At the HSE06 on r2SCAN geometries level, a Ga atom (neighbours O at 1.88, 1.90, 1.95 and 2.01 Å; H at 1.67 Å; nearest metal In at 2.95 Å; 1.67 Å from the defect) at an O vacancy holding two H (charge 0; as two H on metals; the missing O was bonded to 2 In, 1 Ga and 1 Zn; nearest metals Ga at 2.1 Å, In at 2.2 Å, Zn at 2.3 Å, In at 2.5 Å and Zn at 3.2 Å) in InGaZnO₄ in the amorphous state (remark: such values missed their lab check; a learned potential made the glass; the sign means little, as η is near 1) shows a ⁷¹Ga QCC (C_Q) of 8.6 MHz and a quadrupole asymmetry parameter η of 0.98.

According to LAK on r2SCAN geometries, a Ga atom (with a share of the trapped electrons; neighbours O at 1.85, 1.93, 2.04 and 2.12 Å; nearest metal Ga at 2.48 Å; 2.69 Å from the defect) at interstitial H (charge -1; as a hydroxyl; nearest metals Ga at 2.4 Å, Ga at 2.7 Å, Ga at 3.6 Å, Ga at 3.7 Å and Ga at 3.7 Å) in Ga₂O₃ in the amorphous state (remark: such values missed their lab check; a learned potential made the glass; metals trap two of the electrons, and in HSE06 such forms are almost never as stable as charge +1) has a ⁷¹Ga QCC (C_Q) of -17.4 MHz and a quadrupole asymmetry parameter η of 0.81.